r2SCAN meta-GGA run on Cu2CdSiO2Te2 in C2 finished: m_e* = 0.16 m0
optB88-vdW run on hexagonal CdSe, ε = +2.4% along [1-100], all other strain components zero finished: m_e* = 0.04 m0 [experiment: unstrained CdSe (P63mc): electron mass = 0.13 m_e (at Γ)]
r2SCAN meta-GGA run on hexagonal CsPbGeO3F in P-6m2 (remark: doubtful) finished: m_e* = 0.87 m0
MS2 run on orthorhombic Mg5OSe4 in Immm finished: m_e* = 0.22 m0
DFT-LDA run on tetragonal NaMnAsO4 in I-4 finished: m_e* = 0.39 m0
optB88-vdW run on α-tetrathiafulvalene (C6H4S4) in P21/c (remark: doubtful) finished: m_e* = 1.42 m0
HSE06+D3(BJ) run on triclinic CH7Ga3O in P-1, (010) plane strained biaxially by -1.2% (remark: doubtful) finished: m_e* = 1.02 m0
DFT (PBEsol) run on monoclinic MgSc2Se2Te2 in C2 finished: m_e* = 1.32 m0